DFT results

perovskite BaTiO3 with 6 Ba replaced by Y and 6 Ti by Al in a supercell of 8 formula units, one SQS, cell shape and volume relaxed to zero stress, space group Cc
functional: r2SCAN+rVV10
remark: not checked against measurements
calculated bandgap energy: 3.2 eV

MgO, N-vacancy pair (N_O–Va_O), charge +2, spin 1/2, about C2 symmetry, nucleus: Mg with 5 O at 2.03 to 2.11 Å and 1 N at 2.19 Å, 2.19 Å from the atom with the most spin, mean of 2 alike
functional: DD-PBE0 on HSE06 geometries
remark: the isotropic part lacks core polarization
²⁵Mg Fermi contact term a_iso: -4.96 MHz
anisotropic ²⁵Mg hyperfine coupling constant b (A∥ = a + 2b): -1.94 MHz

Ni3Si (Pm-3m), bound Ar–vacancy pair, with the vacancy on the Si site,, Ar coordinated by 12 Ni, vacancy formation energy included, Ar referenced to Ar gas and removed Si to elemental Si
functional: r2SCAN+rVV10 on rescaled r2SCAN geometries
remark: not checked against measurements
solution energy E_sol excluding zero-point energy: 8.93 eV
E_sol incl. r2SCAN ZPE: 8.96 eV

monoclinic HfO2 (P21/c), W on Hf's site next to a vacancy of O, charge +1, spin 1/2, on the O site with 4 Hf at a mean 2.20 Å, about C1 symmetry, nucleus: Hf with 7 O at 2.03 to 2.26 Å, 3.55 Å from the atom with the most spin
functional: hybrid DFT (HSE06)
remark: hardly checked against measurements for such a metal; the isotropic part lacks core polarization
A_iso(¹⁷⁷Hf): 8.63 MHz
¹⁷⁷Hf anisotropic hyperfine parameter b (A∥ = a + 2b): 0.53 MHz

wurtzite BeO, substitutional F on the O site (F_O), total spin moment of 1 μB in the -2 charge state and 0 μB in the -3 charge state, with a metastable structure in the -2 charge state
functional: hybrid DFT (HSE06)
remark: it has rearranged away from the named sites; one charge is never the lowest (negative U); such energies were too low in their lab check
vertical photoionisation energy for electron release from charge state -3: 3.62 eV
vertical PL energy, valence band hole captured by the defect at q = -3: 5.95 eV

OH-functionalized Si(111) surface with one group bonded to each top-layer Si, band of the bend of OH bonded to Si (4 modes per cell) at the reacting site after the step O-H* + MoO2Cl2 → O-MoO2Cl* + HCl, 1.2 nm² surface cell
functional: r2SCAN+rVV10
remark: an idealized termination; the product may have lower forms
harmonic frequency ω of the band's lowest-frequency mode: 903 1/cm
harmonic vibrational frequency of the band's highest mode: 961 1/cm
harmonic IR band position for out-of-plane polarization: 934 1/cm
IR frequency in the harmonic approximation, with the E-field along the surface: 939 1/cm

quartz (SiO2) (P3221), Mg-vacancy pair (Mg_Si–Va_O), μ_tot(q = +1) = 1 μB, μ_tot(q = 0) = 0 μB
functional: DFT (r2SCAN)
remark: such energies were too low in their lab check
Eem^vert (e⁻ capture, initial q = +1): 5.12 eV
vertical photoionisation energy for electron release from charge state 0: 6.55 eV
vertical PL energy, valence band hole captured by the defect at q = 0: 0.06 eV
vertical photoionization energy for hole emission from charge state +1: 1.49 eV

Cl substituting for Al at the coincidence interface of NiAl(110) with N-terminated wurtzite AlN(000-1), substituting for Al 0.9 Å from the interface plane, one solute atom per 0.93 nm², matched at 8:11 surface cells, rotated by 12.4°, AlN strained by 3.7% and -2.7%
functional: DFT (r2SCAN)
remark: not checked against measurements; an idealized interface, with no sites tried inside the AlN
segregation energy relative to a substitutional site in bulk NiAl (negative = favorable segregation): -2.76 eV

CH2 on the (111) surface of rhodium precovered with 3.0 CH2CHCH2 species per nm², supercell area of 1.01 nm²
functional: r2SCAN+rVV10//rev-vdW-DF2
remark: the same calculation in rev-vdW-DF2 missed its lab check on clean surfaces; the slab's lower magnetic state isn't used
E_form using CH4 gas and H2 gas as references: 0.74 eV
ΔE_ads relative to the clean surface (positive = weaker adsorption): 0.12 eV

clean Cu(100) surface, surface Cu atom (bonded to 8 Cu, and to C of the adsorbate; 0.1 Å above the adsorbate-free surface's top heavy atom; one of 2 alike) beside reacted MgCp2 (split into C5H5Mg (on Cu) and C5H5 (on Cu)), at a coverage of 0.99/nm²
functional: RPBE ΔSCF on r2SCAN+rVV10 geometries
remark: its lab check passed, but had no case like this; other products may be lower
Cu 2p3/2 core-level binding energy relative to EF (calibrated against one experimental peak): 932.65 eV
EB(Cu 2p3/2) − EB(substrate Cu 2p3/2): -0.16 eV

reaction Ru(tmm)(CO)3* + O* → Ru(CO)3* + CH2C(CH2)CH2O* on Ru(10-15) precovered with 8.9 O per nm², 1.69 nm² cell, tmm: trimethylenemethane
functional: rev-vdW-DF2
remark: the layer has a lower arrangement that the search missed; the barrier may be far too high, as the path may not begin at the reactant's lowest pose; the layer rearranges into a higher form than its reference, and a lower one may exist; the search may have missed a lower arrangement of the layer; the barrier may be too low, as DFT didn't follow the whole path; DFT didn't follow the whole path
Ru-C bond length in the transition state (breaking bond): 2.25 angstrom
C-O bond length in the transition state (forming bond): 2.07 angstrom
magnitude of the TS imaginary frequency with the slab atoms held fixed: 373 1/cm
Q_ads^TS (Bader, net): -0.97 e
zero-point vibrational energy correction to the forward reaction barrier: -0.08 eV

the reaction Ru(chd)(CO)3* → Ru(cyclo[CH2CHCHCHCHCH])(CO)3* + H* on Al-terminated RuAl(100) precovered with 1.9 CH3CH(CH2)CH3 per nm², 1.61 nm² cell, chd: 1,3-cyclohexadiene
functional: harmonic transition-state theory on rev-vdW-DF2
remark: this method missed its lab check on clean surfaces' barriers; any barrier to entering the layer is left out; may be too fast, as any rise to the separated fragments isn't counted
log10 of the reactive sticking coefficient at 300 °C, neglecting site blocking by the layer: -2.2